Calculated properties

Task: estimate the r²SCAN result for the (001) surface of Mg2 S4 Th1 (space group Pnma).
Answer: ionisation energy 5.59 eV

Task: estimate the r²SCAN result for the (130) surface of Ag5 In4 Li5 O20 Sc6 (space group C2/m).
Answer: ionisation energy 5.36 eV

Task: estimate the r²SCAN result for the (11-20) surface of GaAlP2 (space group R3m).
Answer: ionisation energy 5.76 eV

Q: What does r²SCAN give for the (021) surface of Mg3CdO4 (space group Cmmm)?
A: The ionisation energy is 4.94 eV.

Q: What does r²SCAN give for the (0001) surface of Al1 S1 Si1 (space group R-3m)?
A: The ionisation energy is 4.80 eV.

Q: What does r2SCAN+rVV10 give for the (001) surface of KBa3Hf3O8F3 (space group P4/nmm)?
A: The ionisation energy is 4.08 eV.

Task: estimate the r²SCAN result for the (001) surface of O7 Si2 Y2 (space group P4$_1$2$_1$2).
Answer: ionisation energy 5.79 eV

Task: estimate the r²SCAN result for the (012) surface of Mg1 O2 Zn1 (space group Pmmn).
Answer: ionisation energy 5.18 eV

Task: estimate the r2SCAN+rVV10 result for the (01-14) surface of K3 Sc3 Se4 Te2 (space group P-3m1).
Answer: ionisation energy 3.99 eV

Task: estimate the r²SCAN result for the (110) surface of Ga2 Li1 N4 P1 (space group I-4).
Answer: ionisation energy 4.78 eV

Q: What does r²SCAN give for the (10-1) surface of TiSi8N12 (space group P21/m)?
A: The ionisation energy is 4.67 eV.

Task: estimate the r2SCAN+rVV10 result for the (0001) surface of AgI (space group P-3m1).
Answer: ionisation energy 5.94 eV

Q: What does r²SCAN give for the (001) surface of O7 Ta2 Ti1 (space group P-1)?
A: The ionisation energy is 6.75 eV.

Q: What does r2SCAN+U+rVV10 give for the (100) surface of LiCuO2 (space group P21/m)?
A: The ionisation energy is 6.57 eV.

Q: What does r2SCAN+rVV10 give for the (100) surface of Mg22 Sn1 Te24 (space group Amm2)?
A: The ionisation energy is 4.98 eV.

Task: estimate the r2SCAN+rVV10 result for the (001) surface of Rb2Ge2SiO7 (space group P21).
Answer: ionisation energy 3.61 eV